Simulation summary

With r²SCAN, we obtain for Ti4AuC2S (P-6m2) a shear modulus of elasticity of 85.5 GPa, a modulus of elasticity of 221 GPa, a Poisson's coefficient ν of 0.29, a D_calc of 7.00 g cm⁻³, a hydrostatic bulk modulus of 177 GPa and a universal elastic anisotropy index of 0.40.

With r2SCAN+SOC, we obtain for Ba6AsN2Br3 (C2/m) a spin splitting of the valence band of 0.00 meV, a valence-band spin-splitting coefficient α of 0.00 eV Å, a conduction-band spin splitting of 0.00 meV and a linear spin-splitting coefficient of the conduction band of 0.00 eV Å.

With r²SCAN, we obtain for Np2MnIr3 (R-3m) an electronic density of states N(EF) with SO coupling of 1.15 per eV per atom.

With r²SCAN, we obtain for CdTeF6 (R-3) a 4d-projected electron count per Cd site in the occupied bands of 9.9, a Cd 4d-band center vs. VBM (occupied states) of -6.56 eV, a 5s-projected electron count per Te site in the occupied bands of 1.8, a Te 5s-band center vs. VBM (occupied states) of -8.01 eV, a 5p-projected electron count per Te site in the occupied bands of 1.3 and a Te 5p-band center vs. VBM (occupied states) of -6.18 eV.